Calculated properties

PtCoSi [F-43m] was studied in DFT (LDA), where its near-Fermi-level density of states (DOS, window half-width ≈ 0.2 eV) equals 0.473 states/eV per atom, its mean Fermi speed equals 6.089 10⁵ m/s, its polycrystalline shear modulus in the Voigt-Reuss-Hill approximation equals 82.17 GPa, its Young's modulus E in the Hill approximation equals 221.0 GPa, its C11 equals 401.2 GPa and its C12 equals 155.9 GPa.
Within RPA@r2SCAN, Pt2Nb [Immm] is found to have a formation enthalpy of -0.76 eV atom⁻¹.
HgCs2Po2 [C2/m] (uniaxially strained by +0.5% along [001]) was studied in DFT (PBEsol), where its strain-induced change in total energy equals 0.084 meV/atom and its σ (uniaxial, tension positive) equals 0.035 GPa.
Co6SiGe [Fm-3m] was studied in HSE12s, where its K_0 equals 143 GPa.